Calculated properties

Q: What does r²SCAN+rVV10 give for the etch step (*Ge)2(*GeH)GeH + HF(g) → (*Ge)2GeHF + *GeH2 (HF breaking the Ge-Ge dimer bond) on H-terminated Ge(100)-(2×1) (one H per dimer atom) (periodic slab with a lateral area of 1.28 nm²)?
A: The length of the new Ge-F bond in the product is 1.77 Å and the length of the new Ge-H bond in the product is 1.53 Å.

Q: What does r²SCAN+rVV10 give for the etch step (*Si)2GeF2 + F2(g) → (*Si)GeF3 + *SiF (F2 breaking the Ge-Si back bond; once the site has reacted with 1 F2) on Si<sub>0.5</sub>Ge<sub>0.5</sub>(100)-(2×1), with one F on each dimer atom (initial bond lengths at one Ge site: Ge–F 1.72 and 1.77 Å, Ge–Si 2.39 and 2.40 Å, cell area 1.22 nm²) (remark: one random arrangement of the alloy)?
A: The length of the new Ge-F bond in the product is 1.76 Å and the length of the new Si-F bond in the product is 1.65 Å.